Simulation summary

| crystal | case | theory | remark | result |
|---|---|---|---|---|
| NaTaO3 (perovskite) | -2% biaxial strain in the (001) film plane, Pnma symmetry, pseudocubic axes a ≤ b, one domain, cell shape and volume fixed, 0 K | DFT-LDA | the same calculation in r2SCAN+rVV10 missed its lab check; a very soft mode makes the permittivity uncertain normal to the film; functionals disagree over twofold along one direction; the soft mode is very sensitive to the pseudopotentials | smallest principal component of the static permittivity tensor 62.6; middle principal value of the diagonalised static permittivity tensor 67.2; static dielectric constant ε_s (largest principal component) 408 |
| amorphous Ga-Zn-O with Ga:Zn = 1:2 | Zn atom (bonded to 4 O; 3.95 Å from the defect) at an O vacancy holding two H (charge 0; as two H on metals; the missing O was bonded to 2 Ga and 1 Zn; nearest metals Ga at 1.8 Å, Zn at 2.0 Å, Zn at 2.5 Å, Zn at 2.6 Å and Zn at 3.5 Å) | LAK on r2SCAN geometries | such values missed their lab check; a learned potential made the glass; includes a lasting rearrangement of the glass | ⁶⁷Zn quadrupolar coupling constant C_Q 19.8 MHz |